First-principles data

r2SCAN run on (010)-oriented InGa2As2Sb surface [Cm], 6.3-Å-thick slab finished: E_vac − E_CBM = 4.56 eV
optPBE-vdW run on SrCu2O3 [Cmmm], Se substituting for O (6-fold site), 1 in 18 finished: near-Fermi-level density of states (DOS, window half-width ≈ 0.4 eV) = 0.312 states/eV per atom
HSE06 run on AuAgIn [I4mm] finished: near-Fermi-level density of states (DOS, window half-width ≈ 0.2 eV) = 0.260 states/eV per atom, mean Fermi velocity ⟨vF⟩ = 13.33 10⁵ m/s
MACE-MPA-0 (machine-learned potential) run on (10-10)-oriented Zr3RuZn2 surface [P-3m1], 8.0-Å-thick slab finished: surface energy = 1.63 J m-2
vdW-DF-cx run on Nb3MoRu [Cmcm], (010) surface, 16.1 Å film finished: near-Fermi-level density of states (DOS, window half-width ≈ 0.2 eV) = 0.908 states/eV per atom
evGW0@r²SCAN run on pyrite-type SiN2, F dopant on a N site (F_N), 1 out of 16 finished: calculated maximum gap around the Fermi energy = 6.138 eV, calculated energy gap between occupied and unoccupied states = 6.138 eV
HSE06 run on beta-zinc molybdenum oxide, Re dopant on a Zn site (Re_Zn), 1 out of 4 (remark: doubtful: differences from other cells or methods may come from unequal k-meshes, smearings or other settings) finished: largest atomic spin magnetic moment = 1.548 μB
PET-OMat-S (machine-learned potential) run on Ba2SrZn2Ga2 [R-3m] finished: atomic volume = 34.4 Å^3/atom
HSE06 run on Y2Ni4GaGe3 [P-4m2] finished: atomic volume = 15.8 Å^3/atom
HSE06 run on B2NP [P-4m2], (100) surface, 13.0 Å film finished: E_vac − E_CBM = 4.42 eV
HSE06 run on BaPdS2, (110) film, about 11 Å thick, with Ca for the outermost Ba finished: ionization potential = 5.09 eV
HSE06 run on (010)-oriented Sr2ZnNBi surface [P2_1/m], 4.2-Å-thick slab finished: calculated Eg (direct) = 0.855 eV
r²SCAN+SOC run on Pt2Si3 [P63/mmc], Re substituting for Si (4-fold site), 1 in 18 finished: near-Fermi-level density of states (DOS, window half-width ≈ 0.4 eV) = 0.320 states/eV per atom
SG4 run on Sn7GeSi6C2 [Pm] (remark: doubtful: it includes the strain energy of another functional's geometry) finished: formation energy per atom = 0.37 eV atom⁻¹
r²SCAN+rVV10 run on (100)-oriented silver tantalate surface [P4/mbm], 5.5-Å-thick slab finished: ionization potential = 6.20 eV
r2SCAN run on AuCu2InSn4 [P-3m1], (11-20) surface, 10.8 Å film finished: surface energy = 0.61 J m-2
HSE06 run on anatase (titanium(IV) oxide), Sc dopant on a Ti site (Sc_Ti), 1 out of 10 finished: calculated maximum gap around the Fermi energy = 3.715 eV, calculated energy gap between occupied and unoccupied states = 0.000 eV [experimental value: undoped TiO2 (anatase, I41/amd): band gap 3.2 eV (bulk value)]
PBEsol run on CdCuSi2P4 [I-4] finished: formation energy per atom = -0.15 eV atom⁻¹
optB88-vdW run on YAgPd6O8 [Pm-3], neutral O vacancy (V_O), relative to the pure elements, supercell of 32 atoms (remark: doubtful: it includes the strain energy of another functional's geometry) finished: defect formation energy = 2.84 eV
r2SCAN run on TiNbSi2As2 [P4mm] finished: near-Fermi-level density of states (DOS, window half-width ≈ 0.4 eV) = 0.291 states/eV per atom
HSE06 run on (001)-oriented ZrGa2Al3 surface [C2/c], 15.6-Å-thick slab (remark: doubtful: it includes the strain energy of another functional's geometry) finished: surface energy = 0.79 J m-2
PET-OMat-S (machine-learned potential) run on CaTi2In4 [I4/mmm] finished: bulk modulus = 60 GPa
r2SCAN run on Y2Au3Al4Sn [C222], Ga dopant on an Al site (Ga_Al) (site 1 of 3), 1 out of 12 finished: ΔE_sub = 0.36 eV
PBEsol run on CV2, (110) film, about 7 Å thick, with Ti for the outermost V finished: calculated band gap Eg = 0.00 eV